Calculated properties

elementary step CH3CH(CH3)OH* → CH3CH(CH3)O* + H* on C6H6-covered Mo(110) with 1.7 preadsorbed C6H6 per nm², 1.75 nm² cell / rev-vdW-DF2 (remark: this method missed its lab check on clean surfaces' barriers) / ETS − EIS, with the adsorbed reactant as initial state 0.17 eV